Calculated properties

DFT (PBE) gives the H–Si–Si–CH3 surface dimer under +1% strain an energy cost of strain and steric crowding of 0.09 eV per dimer and an ionization energy EI of 4.07 eV.
DFT (PBE) predicts that the H2N–Si–NH–Si(O)–OCH3 surface dimer has an energy cost of strain and steric crowding of 0.54 eV per dimer and an ionization energy EI of 3.58 eV.
DFT (PBE) predicts that the H3C–Si–CH2–Si(NH)–OH surface dimer under −1% strain has an energy cost of strain and steric crowding of 1.77 eV per dimer and an ionization energy EI of 3.51 eV.
DFT (PBE) predicts that the +1%-strained H3CO–Si(O)–O–Si–Br dimer structure has an energy cost of strain and steric crowding of 0.52 eV per dimer.
DFT (PBE) gives the dimerized surface with H2N–Si–Si(CH2)–Br units at an applied strain of +2% an energy cost of strain and steric crowding of 1.02 eV per dimer and an ionization energy EI of 4.58 eV.
DFT (PBE) gives the Si–CH2–Si dimer capped with H3CO on the left and F on the right and strained by +1.5% an energy cost of strain and steric crowding of 0.30 eV per dimer.
DFT (PBE) predicts that H–Si–Si(O)–OH dimers at +1.5% strain has an energy cost of strain and steric crowding of 0.67 eV per dimer and an ionization energy EI of 5.08 eV.